Computed values

solid Hf(C4H9Se)2(C5H5)2 (C4H9Se has SMILES CC(C)(C)[Se-]), molecular crystal, space group P41212, 4 formula units per primitive cell, hypothetical packing copied from the Zr analogue by rev-vdW-DF2 -> volumetric mass density 2.013 g cm⁻³, lattice constant a 9.986 Å, lattice constant c 19.222 Å, frequency of the lowest optical mode at the Γ point 14 1/cm